Simulation summary

At the r2SCAN+rVV10 level, the (10$\bar{1}$7) surface of CsLaTe$_2$ (#166) shows a surface energy of 0.40 J/m².
At the DFT (r2SCAN) level, the (210) surface of MoNiB$_2$ (#62) (ISPIN = 1) shows a surface energy of 2.52 J/m².
At the r2SCAN+rVV10 level, the (100) surface of Mg$_2$Cd$_3$Se$_5$ (#119) shows a surface energy of 0.54 J/m².
According to DFT (r2SCAN), the (001) surface of Mn$_2$AgZn$_9$ (#123) has a surface energy of 1.07 J/m².
According to DFT (r2SCAN), the (111) surface of Gd$_2$Sn$_2$O$_7$ (gadolinium stannate) (#227) (remark: may be polar) has a surface energy of 1.66 J/m².
According to r2SCAN+rVV10, the (0001) surface of AgSn$_4$Se$_8$ (#166) has a surface energy of 0.31 J/m².
At the r2SCAN+rVV10 level, the (001) surface of BaAg$_2$SiTe$_4$ (#23) (remark: perhaps lowered by a distortion) shows a surface energy of 0.39 J/m².
According to r2SCAN+rVV10, the (210) surface of K3AlF6 (Fm-3m) has a surface energy of 0.52 J/m².